First-principles data

Calculations on the (311) surface of spinel CdIn2Se4 (space group Fd-3m) with r²SCAN+rVV10 yield a surface energy σ of 0.57 J m⁻². Calculations on a (1 0 -1)-oriented ZnSi2PN5 surface (space group P2_1, #4) with DFT (r2SCAN) yield a surface energy σ of 1.31 J m⁻². Calculations on a (11-20)-oriented Ca6La6ScAl12Hf6SbO48 surface (space group R-3, #148) with DFT (r2SCAN) (remark: may be polar) yield a surface energy σ of 1.70 J m⁻². Calculations on a (0 1 1)-oriented NaFeS2 surface (space group Pna2_1, #33) with DFT (r2SCAN) (remark: perhaps lowered by a distortion) yield a surface energy σ of 0.61 J m⁻². Calculations on the (100) surface of HfO2 (space group Pnma) with DFT (r2SCAN) yield a surface energy σ of 1.09 J m⁻². With DFT (r2SCAN), we obtain for a (0001)-oriented ReIr surface (space group P-6m2, #187) a surface energy σ of 2.98 J m⁻². Calculations on a (0001)-oriented Ga2AlO4 surface (space group R3m, #160) with DFT (r2SCAN) (remark: may be polar) yield a surface energy σ of 0.89 J m⁻². With DFT (r2SCAN), we obtain for a (2 0 1)-oriented NaCuO surface (space group Cmme, #67) a surface energy σ of 0.58 J m⁻². With DFT (r2SCAN), we obtain for a (1 0 5)-oriented HfZrCu surface (space group I4mm, #107) a surface energy σ of 1.95 J m⁻². With DFT (r2SCAN), we obtain for a (11-20)-oriented V2CrMnSi surface (space group R3m, #160) a surface energy σ of 2.39 J m⁻². Calculations on the (11-20) surface of CaCu2SnGeTe4 (space group R3m) with r²SCAN+rVV10 yield a surface energy σ of 0.47 J m⁻². With DFT (r2SCAN), we obtain for a (2 1 0)-oriented RhInP surface (space group F-43m, #216) (remark: perhaps lowered by a distortion) a surface energy σ of 0.24 J m⁻². With DFT (r2SCAN), we obtain for the (010) surface of Hg2WO4 (space group Pc) a surface energy σ of 0.32 J m⁻². With DFT (r2SCAN), we obtain for a (01-15)-oriented CuMgS2 surface (space group R3m, #160) a surface energy σ of 0.50 J m⁻². With DFT (r2SCAN), we obtain for a (0001)-oriented ZrCuPS surface (space group P3m1, #156) (remark: may be polar) a surface energy σ of 0.56 J m⁻². With r²SCAN+rVV10, we obtain for the (1 1 2) surface plane of HgIn2Se4 (mercury indium selenide) (space group P-42m, #111) (remark: perhaps lowered by a distortion) a surface energy σ of 0.52 J m⁻².